[r2SCAN on r2SCAN+rVV10 geometries] amorphous SiO2 after drying, with 1.4 free OH/nm² and exposed, strained Si centers, surface O atom (bonded to H and Si, and to Zr of the adsorbate; 0.3 Å below the adsorbate-free surface's top heavy atom) beside intact adsorbed ZrCl4, adsorption density 0.69 nm⁻² (remark: one small patch, and a learned potential made the glass; the surface is metastable, as it has a lower form; at best metastable, as a reacted form is lower): Q_Bader of O (ground state) = -1.47 e, final-state partial charge on O from Bader analysis, including the charge of the core hole = -1.05 e